Calculated properties

| Compound | Space group | System | Functional | Remark | Result |
|---|---|---|---|---|---|
| Tl₂PbBr₂I₂ | #12 | - | HSE | - | mass density 5.998 g/cm^3; mean nearest-neighbour (NN) spacing 3.196 Å; unit cell dimension a 17.04 Å; b 4.489 Å; lattice parameter c 8.095 Å; β (conventional cell) 112.9 degrees |
| IrPdGe₄ | #123 | lattice fixed to that of IrNiGe₄ | GGA-PBEsol | - | lowest zone-center optical phonon frequency (negative if imaginary) 91.46 cm^-1 |
| Mg₂Si | #225 | P = 6 GPa | GGA-PBEsol | - | lowest zone-center optical phonon frequency (negative if imaginary) 290.1 cm^-1 |
| Ta₃TiW₄ | #123 | - | GGA-PBEsol | - | B0 245 GPa |
| AgRh₃Cu₆ | #6 | - | GGA-PBEsol | - | average bond length from Rh to its 12 closest atoms 2.657 Å; average bond length from Ag to its 12 closest atoms 2.676 Å |
| TiMoAlN | #187 | - | GGA-PBEsol | - | DOS within ~0.2 eV of EF 0.492 states/eV per atom; modulus of rigidity (Hill average) 113.1 GPa; VRH Young's modulus 281.2 GPa; elastic stiffness coefficient c11 316.6 GPa; elastic stiffness coefficient c12 81.88 GPa; elastic stiffness coefficient c13 130.1 GPa |
| Sc₂SbBi | #194 | P = 2 GPa | PET-OMat-S (machine-learned potential) | - | lowest zone-center optical phonon frequency (negative if imaginary) 55.64 cm^-1 |
| BaAg₂GaSn | #44 | - | HSE | doubtful: it includes the strain energy of another functional's geometry | heat of formation -0.37 eV per atom |
| WAlSe₂S₂ | #65 | - | HSE | - | heat of formation -0.46 eV per atom |
| 2H-Ge | - | ε_[11̄00] = -1.5%, uniaxial | HSE | - | calculated band gap 0.33 eV |
| BeCu₂SnSeS₃ | #1 | P = 10 GPa | PET-MAD-S 1.6 (machine-learned potential) | - | average volume per atom 17.2 A^3/atom |
| Pd₅Pt | #123 | lattice fixed to that of Pd₅Ni | r²SCAN | without LO-TO splitting | ω_max(Γ) 242 cm^-1 |
| Pt | #63 | - | LDA (VWN) | - | DOS within ~0.2 eV of EF 1.776 states/eV per atom; mean carrier speed at the Fermi energy 3.952 10⁵ m/s |
| BaWAs₃ | #12 | P = 1.5 GPa | HSE | - | calculated band gap 0.00 eV |
| Y3Ir2Zn | P4/mmm | - | GGA-PBEsol | without LO-TO splitting | ω_max(Γ) 207 cm^-1 |
| Be₄ZnS₅ | #160 | - | GGA-PBEsol | without LO-TO splitting | ω_max(Γ) 647 cm^-1 |
| ZrNbMoPd | #216 | - | SCAN | - | heat of formation -0.27 eV per atom |
| CsCl-type LiPd | Pm-3m | +1% biaxial strain in the (111) plane | DFT-LDA | without LO-TO splitting | ω_max(Γ) 418 cm^-1 |
| GaAl3N3P | Cm | +3% biaxial strain in the (010) plane | PET-MAD-S 1.6 (machine-learned potential) | - | average volume per atom 13.3 A^3/atom |
| LiRhS₂ | #164 | - | HSE | - | calculated band gap 1.96 eV |
| D022 TaAl₃ | #139 | under biaxial strain of -1.5% in the (100) plane | PET-OMat-S (machine-learned potential) | without LO-TO splitting | ω_max(Γ) 357 cm^-1 |
| TaNbWZn | #139 | - | r²SCAN | - | mass density 13.22 g/cm^3; mean nearest-neighbour (NN) spacing 2.772 Å; unit cell dimension a 4.643 Å; lattice parameter c 12.19 Å; average bond length from Nb to its 14 closest atoms 2.961 Å; average bond length from Ta to its 14 closest atoms 2.959 Å |
| ordered Ga₀.₅Al₁.₅PBi | #160 | under biaxial strain of -0.75% in the (0001) plane | HSE03 | - | elastic strain energy 1.217 meV/atom; average in-plane stress (σxx + σyy)/2 (tensile > 0) -0.975 GPa |
| In₂SbSe | #123 | - | GGA-PBEsol | doubtful | mean carrier speed at the Fermi energy 9.746 10⁵ m/s |